According to DFT (PBEsol), sodium lanthanum bismuth selenide (Na₂LaBiSe₄) (space group P2/m, #10) has a harmonic mean of the directional hole effective masses of 0.465 m_e, a Voigt–Reuss–Hill shear modulus of 21.06 GPa, a Young's modulus (Voigt–Reuss–Hill average) of 52.99 GPa, a highest zone-center phonon frequency of the computed cell of 177.1 1/cm, a polycrystalline Poisson's ratio ν (Hill average) of 0.258 and an aggregate compressional wave velocity V_P of 3.443 km/s.

According to PBE0, sodium lithium gold fluoride (NaLiAu₂F₈) (space group C2/m, #12) ((001) plane strained biaxially by +1.2%) has a calculated E_g^dir of 5.356 eV, a strain energy per atom of 0.829 meV atom⁻¹ and a mean in-plane stress (negative in compression) of 0.728 GPa.